Simulation summary

| formula | system | theory | remark | result |
|---|---|---|---|---|
| hydroxylated α-Al2O3(0001) (15.3 bridging OH/nm²) | F atom (bonded to Ge; accepting an H bond from O; one of 4 alike) of intact adsorbed GeF4, adsorption density 0.73 nm⁻² | HSE06 ΔSCF on r2SCAN+rVV10 geometries | its lab check passed, but had no case like this | E_B(F 1s) (adsorbate-free surface E_vac = 0, calibrated to one experimental line) 689.96 eV |
| fluorinated hexagonal La2O3(0001), with 15.0 F per nm² | surface F atom (bonded to 4 La; 2.3 Å below the surface's top heavy atom; one of 4 alike) | r2SCAN ΔSCF on r2SCAN+rVV10 geometries | its lab check passed, but had no case like this; one of several forms of this termination; the surface is metastable, as it has a lower form; a little less sure, as it converged slowly | binding energy E_b of the fluorine 1s level with respect to the vacuum level on a scale anchored to one measured peak 690.48 eV |
| dried amorphous SiO2, with strained, exposed Si and 1.4 free OH per nm² | F atom (in ClF; bonded to Cl) of reacted ClF3 (split into ClFO (with O from the slab, with no bond to the surface) and 2 × F (on Si)), coverage 0.69 per nm² | HSE06 ΔSCF on r2SCAN+rVV10 geometries | its lab check passed, but had no case like this; one small patch, and a learned potential made the glass; the surface is metastable, as it has a lower form; other products may be lower; less sure, as electrons probably drifted into a level that the hole pulls down | E_B(F 1s) (adsorbate-free surface E_vac = 0, calibrated to one experimental line) 692.52 eV |
| ruthenium (0001) bearing a complete H adlayer in the fcc positions | F atom (in C4HF6; bonded to C; F-C 1.31 Å; one of 2 alike) of reacted hexafluorobutadiene (turned into C4HF6 (with H from the slab, on Ru)), adsorption density 0.99 nm⁻² | RPBE ΔSCF on r2SCAN+rVV10 geometries | its lab check passed, but had no case like this; other products may be lower | F 1s binding energy (referenced to the Fermi level, calibrated to one measured line) 687.56 eV |
| β-Si3N4(0001) with 6.0 F and 6.0 NH per nm² | surface F atom (bonded to Hf of the adsorbate; accepting an H bond from N; 0.6 Å above the adsorbate-free surface's top heavy atom) beside reacted Hf(OMe)4 (turned into C4H12FHfO4 (with F from the slab, on Si)), adsorption density 0.67 nm⁻² | r2SCAN ΔSCF on r2SCAN+rVV10 geometries | its lab check passed, but had no case like this; other products may be lower | E_B(F 1s) (adsorbate-free surface E_vac = 0, calibrated to one experimental line) 689.35 eV |
| 0.5 ML O(3-fold hollow)/Mo(110)-(2×1) | F atom (bonded to 3 Mo of the surface) of reacted SF6 (split into F3S (on O) and 3 × F (on Mo)), adsorption density 0.89 nm⁻² | RPBE ΔSCF on r2SCAN+rVV10 geometries | its lab check passed, but had no case like this; other products may be lower | F 1s binding energy (referenced to the Fermi level, calibrated to one measured line) 684.47 eV |
| amorphous InGaZnO4 with 6.9 OH per nm² | F atom (in F4HOW; bonded to W; accepting an H bond from O; one of 4 alike) of the adsorbed product of the step O-WF5* + H2O → O-WF4(OH)* + HF (earlier: WF6 binds at O-H and loses F as HF), coverage 0.86 per nm² | r2SCAN ΔSCF on r2SCAN+rVV10 geometries | its lab check passed, but had no case like this; one small patch, and a learned potential made the glass; the surface is metastable, as it has a lower form; the product may have lower forms | E_B(F 1s) (adsorbate-free surface E_vac = 0, calibrated to one experimental line) 689.88 eV |
| clean (10-10)-oriented AlN surface | F atom (bonded to W; F-W 1.82 Å; one of 2 alike) of intact adsorbed WF6, adsorption density 1.08 nm⁻² | HSE06 ΔSCF on r2SCAN+rVV10 geometries | its lab check passed, but had no case like this; partly dissociated, with a bond stretched by over 18%; at best metastable, as a reacted form is lower; less sure, as electrons probably drifted into a level that the hole pulls down | E_B(F 1s) (adsorbate-free surface E_vac = 0, calibrated to one experimental line) 691.07 eV |
| TiN(001)/a-HfO2/TiN(001) stack with 5.2 extra O atoms per nm² | added F atom (bonded to 1 Ti at 1.92 Å and 1 Hf at 2.61 Å with an angle of 129°; 1.9 Å into the amorphous HfO2 from the electrode's outer plane) at F on O's site (1.9 Å into the amorphous HfO2 from the electrode's outer plane) in a stack | LAK ΔSCF on r2SCAN geometries | atoms' shifts narrowly missed their lab check; one small model of the interface; the stack has a lower, rebuilt form; the oxide's binding energies are probably too high | F 1s binding energy relative to the Fermi level, calibrated to one measured line 684.25 eV |
| Si(100)-(2×1), with one F on each dimer atom | surface F atom (bonded to In of the adsorbate; 1.1 Å below the adsorbate-free surface's top heavy atom) beside reacted InMe3 (split into C2H6FIn (with F from the slab, with no bond to the surface) and CH3 (on Si)), coverage 0.85 per nm² | r2SCAN ΔSCF on r2SCAN+rVV10 geometries | its lab check passed, but had no case like this; other products may be lower | E_B(F 1s) (adsorbate-free surface E_vac = 0, calibrated to one experimental line) 689.37 eV |
| pristine (010) facet of Pnma NiSi (smallest lattice constant b) | F atom (in F5Mo; bonded to Mo, and to Si of the surface; one of 2 alike) of reacted MoF6 (split into F4Mo (on Ni and Si) and 2 × F (on Si)), adsorption density 0.89 nm⁻² | r2SCAN ΔSCF on r2SCAN+rVV10 geometries | its lab check passed, but had no case like this; the thin slab distorts; the surface is metastable, as it has a lower form; other products may be lower | F 1s binding energy (referenced to the Fermi level, calibrated to one measured line) 685.07 eV |
| clean (110)-oriented RuAl surface | F atom (in F4W; bonded to W, and to Ru of the surface) of reacted WF6 (split into F4W (on Al and Ru) and 2 × F (on Al and Ru)), adsorption density 1.00 nm⁻² | PBEsol ΔSCF on r2SCAN+rVV10 geometries | its lab check passed, but had no case like this; other products may be lower | F 1s binding energy (referenced to the Fermi level, calibrated to one measured line) 684.83 eV |
| gaseous bromine trifluoride (BrF3) | F atom (bonded to Br; F-Br 1.74 Å), isolated gas-phase molecule | RPBE ΔSCF on r2SCAN+rVV10 geometries | - | binding energy E_b of the fluorine 1s level with respect to the vacuum level on a scale anchored to one measured peak 693.63 eV; ΔBE(F 1s) vs. F bonded to H in HF(g) -0.68 eV |
| amorphous HfO2 bearing 6.7 OH groups per square nanometer | F atom (bonded to Si) of intact adsorbed SiF4, adsorption density 0.84 nm⁻² | HSE06 ΔSCF on r2SCAN+rVV10 geometries | its lab check passed, but had no case like this; one small patch, and a learned potential made the glass | E_B(F 1s) (adsorbate-free surface E_vac = 0, calibrated to one experimental line) 689.80 eV |
| Si0.5Ge0.5(100)-(2×1) with the dangling bond of every dimer atom saturated by one H | F atom (in F4S, which has no bond to the surface; bonded to S; F-S 1.69 Å; one of 2 alike) of reacted SF6 (split into F4S (with no bond to the surface) and 2 × F (on Si)), adsorption density 0.82 nm⁻² | r2SCAN ΔSCF on r2SCAN+rVV10 geometries | its lab check passed, but had no case like this; one random arrangement of the alloy; other products may be lower; less sure, as electrons probably drifted into a level that the hole pulls down | E_B(F 1s) (adsorbate-free surface E_vac = 0, calibrated to one experimental line) 690.61 eV |
| SiO2/4H-SiC(11-20) | added F atom (bonded to 1 Si at 1.59 Å; 0.5 Å into the amorphous SiO2 from the interface) at a Si dangling bond (backed by three C) with added F (charge 0; 0.2 Å into the 4H-SiC from the interface) in a stack | HSE06 ΔSCF | atoms' shifts narrowly missed their lab check; one small model of the interface | F 1s core-level binding energy referenced to the VBM of 4H-SiC and calibrated against one experimental peak 683.94 eV |
| bare monoclinic ZrO2(-111) | F atom (in F3Si; bonded to Si, and to Zr of the surface) of reacted SiF4 (split into F3Si (on O and Zr) and F (on Zr)), coverage 0.75 per nm² | PBEsol ΔSCF on r2SCAN+rVV10 geometries | its lab check passed, but had no case like this; other products may be lower | E_B(F 1s) (adsorbate-free surface E_vac = 0, calibrated to one experimental line) 692.73 eV |
| (111)-oriented TiN with O on every N site of the next growth layer and H attached to one of every three such O atoms | F atom (bonded to Ti of the surface) of reacted ClF3 (split into Cl (on Ti), 2 × F (on Ti) and HF (with H from the slab, with no bond to the surface)), adsorption density 1.08 nm⁻² | RPBE ΔSCF on r2SCAN+rVV10 geometries | its lab check passed, but had no case like this; an idealized termination; other products may be lower | F 1s binding energy (referenced to the Fermi level, calibrated to one measured line) 683.77 eV |
| hydroxylated anatase TiO2(001), with 4.7 terminal OH per nm² | F atom (in C2F3O2; bonded to C; one of 3 alike) of the adsorbed product of the step OH* + CF3COOH → O2CCF3* + H2O, coverage 0.78 per nm² | HSE06 ΔSCF on r2SCAN+rVV10 geometries | its lab check passed, but had no case like this; the real surface's full reconstruction is left out; the product may have lower forms | E_B(F 1s) (adsorbate-free surface E_vac = 0, calibrated to one experimental line) 693.43 eV |
| bare (111)-oriented aluminum surface | F atom (in CF; bonded to C) of reacted CF2 (split into CF (on Al) and F (on Al)), adsorption density 0.91 nm⁻² | PBEsol ΔSCF on r2SCAN+rVV10 geometries | its lab check passed, but had no case like this; other products may be lower | F 1s binding energy (referenced to the Fermi level, calibrated to one measured line) 685.22 eV |
| bare (0001)-oriented cobalt surface | F atom (bonded to 3 Co of the surface; one of 2 alike) of reacted SF6 (split into F4S (on Co) and 2 × F (on Co)), adsorption density 1.19 nm⁻² | RPBE ΔSCF on r2SCAN+rVV10 geometries | its lab check passed, but had no case like this; other products may be lower | F 1s binding energy (referenced to the Fermi level, calibrated to one measured line) 683.77 eV |
| bare (110)-oriented tungsten surface | F atom (bonded to 2 W of the surface) of reacted MoF6 (split into F4Mo (on W) and 2 × F (on W)), adsorption density 0.88 nm⁻² | RPBE ΔSCF on r2SCAN+rVV10 geometries | its lab check passed, but had no case like this; other products may be lower | F 1s binding energy (referenced to the Fermi level, calibrated to one measured line) 684.37 eV |
| gaseous nitrosyl fluoride (FNO) | F atom (bonded to N), isolated gas-phase molecule | RPBE ΔSCF on r2SCAN+rVV10 geometries | - | binding energy E_b of the fluorine 1s level with respect to the vacuum level on a scale anchored to one measured peak 691.80 eV; ΔBE(F 1s) vs. F bonded to H in HF(g) -2.51 eV |
| bare Ir(111) | F atom (in FN; bonded to N) of reacted NF3 (split into FN (on Ir) and 2 × F (on Ir)), coverage 0.98 per nm² | r2SCAN ΔSCF on r2SCAN+rVV10 geometries | its lab check passed, but had no case like this; other products may be lower | F 1s binding energy (referenced to the Fermi level, calibrated to one measured line) 683.99 eV |